Formula  Space group  Method  Remark  Formation enthalpy [eV per atom]
Hf-Zr-In compound HfZr<sub>3</sub>In<sub>2</sub>  P-3m1  LDA  -  -0.3
MgZrSiO<sub>5</sub>  Cc  r2SCAN  -  -3.2
In-Li-Sn compound InLiSn  F-43m  PBEsol  -  -0.2
In<sub>3</sub>Al<sub>2</sub>N<sub>3</sub>P<sub>2</sub>  Cm  optB86b-vdW  doubtful: it includes the strain energy of another functional's geometry  -0.4
ordered In0.25Ga0.25Al0.5Sb  Amm2  PBEsol+D3(BJ)  doubtful: it includes the strain energy of another functional's geometry  0.0
magnesium mercury zinc selenide (MgHgZnSe<sub>3</sub>)  P3m1  HSE06  -  -0.8
PdPtAg10  C2/m  rVV10  doubtful: it includes the strain energy of another functional's geometry  0.0
MgCdHg2S4  I-42m  HSE06  -  -0.7